Computed values

DFT-PBEsol gives hexagonal ZnCdS2 in P63mc, No. 186 (under biaxial strain of +2% in the (10-10) plane) a c-axis length of 13.32 Å, a density ρ of 4.492 g/cm³, an average nearest-neighbor distance of 2.387 Å, a d_min(S–first shell) of 2.336 Å, a distance from sulfur to the furthest atom in its first coordination sphere of 2.540 Å and a (10-10) out-of-plane strain of -1.996 %.